[HSE06] KCuO2 (Cmcm): maximum phonon frequency ω_max at Γ (HSE06, no NAC) = 708 1/cm, band strength A of the most intense infrared absorption with the HSE06 hybrid functional = 1271 km/mol per formula unit, summed intensity of all IR-active modes per unit volume with the HSE06 hybrid functional = 23.26 km/mol per Å³, HSE06 IR intensity ratio I_max/ΣI = 78 %, ν (strongest IR line, HSE06) = 622 1/cm
[HSE06] YMg2Cr3S8 (R-3m): maximum phonon frequency ω_max at Γ (HSE06, no NAC) = 376 1/cm, band strength A of the most intense infrared absorption with the HSE06 hybrid functional = 1328 km/mol per formula unit, summed intensity of all IR-active modes per unit volume with the HSE06 hybrid functional = 19.47 km/mol per Å³, HSE06 IR intensity ratio I_max/ΣI = 24 %
[HSE06] AgZn2GaS4 (I-42m): maximum phonon frequency ω_max at Γ (HSE06, no NAC) = 361 1/cm, absolute Raman efficiency of the dominant line in the 150 to 450 cm⁻¹ window at the HSE06 level = 224.8 10⁻⁹ per cm and steradian, total Raman dS/dΩ (HSE06, non-LO modes, 150–450 cm⁻¹) = 625.2 10⁻⁹ per cm and steradian, area of the dominant Raman band in the 150–450 cm⁻¹ window normalised to the whole-spectrum area, from the HSE06 hybrid functional = 31 %
[HSE06] cubic potassium hexafluoromanganate: maximum phonon frequency ω_max at Γ (HSE06, no NAC) = 633 1/cm, band strength A of the most intense infrared absorption with the HSE06 hybrid functional = 1333 km/mol per formula unit, summed intensity of all IR-active modes per unit volume with the HSE06 hybrid functional = 12.18 km/mol per Å³, HSE06 IR intensity ratio I_max/ΣI = 77 %, ν (strongest IR line, HSE06) = 633 1/cm
[HSE06] quadruple perovskite SrCu3Sn4O12: maximum phonon frequency ω_max at Γ (HSE06, no NAC) = 694 1/cm, Raman scattering efficiency of the strongest peak above 50 cm⁻¹ (HSE06) = 24.5 10⁻⁹ per cm and steradian, HSE06 Raman efficiency summed over all non-longitudinal modes above 50 cm⁻¹ = 83.9 10⁻⁹ per cm and steradian, fraction of the total integrated Raman intensity in the strongest peak (HSE06) = 29 %
[HSE06] Li2CaGeO4 (I-42m): maximum phonon frequency ω_max at Γ (HSE06, no NAC) = 745 1/cm, band strength A of the most intense infrared absorption with the HSE06 hybrid functional = 1231 km/mol per formula unit, summed intensity of all IR-active modes per unit volume with the HSE06 hybrid functional = 50.01 km/mol per Å³, HSE06 IR intensity ratio I_max/ΣI = 28 %, ν (strongest IR line, HSE06) = 483 1/cm
[HSE06+D3] KSeH (R3m): maximum phonon frequency ω_max at Γ (HSE06, no NAC) = 2381 1/cm, Raman scattering efficiency of the strongest peak above 50 cm⁻¹ (HSE06) = 457.5 10⁻⁹ per cm and steradian, fraction of the total integrated Raman intensity in the strongest peak (HSE06) = 73 %, HSE06 Raman efficiency summed over all non-longitudinal modes above 50 cm⁻¹ = 624.6 10⁻⁹ per cm and steradian, frequency of the highest-intensity Raman-active mode at the HSE06 level = 2381 1/cm
[HSE06] Ga3AlN4 (Pm): maximum phonon frequency ω_max at Γ (HSE06, no NAC) = 724 1/cm, band strength A of the most intense infrared absorption with the HSE06 hybrid functional = 2007 km/mol per formula unit, summed intensity of all IR-active modes per unit volume with the HSE06 hybrid functional = 84.87 km/mol per Å³, HSE06 IR intensity ratio I_max/ΣI = 27 %, ν (strongest IR line, HSE06) = 561 1/cm